Mn diffusion along the Σ5 (310)[001] symmetric tilt grain boundary in fcc Cu by PBEsol (remark: the same calculation in r2SCAN missed its lab check) → relative energy of substitutional Mn, referenced to the most stable Mn state there 0.00 eV, energy of the Mn–vacancy complex on Cu sites above the most stable Mn configuration there 0.76 eV, excess energy of interstitial or interstitialcy Mn over the most favorable Mn state there 0.29 eV